DFT results

Compound & Space group & System & Theory & Remark & Result \\
\hline
Sr2Pt3Zn4In & C222 & Ni substituting for Zn (site 1 of 3), 1 in 12 & HSE06 & - & substitutional energy 1.28 eV \\
Ca-Mg compound Ca$_{5}$Mg & P-6m2 & neutral H interstitial, Mg-rich limit, 24-atom supercell & HSE06 & doubtful: it includes the strain energy of another functional's geometry & formation energy E$_{f}$ -0.84 eV \\